Simulation summary

* monoclinic HfO2(010) between TiN(001) electrodes with 7.5 more O per nm², Ti atom (bonded to 1 F at 1.98 Å and 5 N at 1.99 to 2.13 Å; bonded to the added F; 0.4 Å into the electrode from the electrode's outer plane) at F on O's site (1.6 Å into the monoclinic HfO2(010) from the electrode's outer plane) in a stack: PBEsol ΔSCF on r2SCAN geometries (remark: atoms' shifts narrowly missed their lab check; one small model of the interface) Ti 2p BE shift vs. the same atom without the defect -0.21 eV, Ti 2p binding-energy shift excluding final-state screening, vs. the same atom with no defect 0.08 eV, Ti 2p chemical shift due to final-state effects, relative to the same atom in the defect-free system -0.29 eV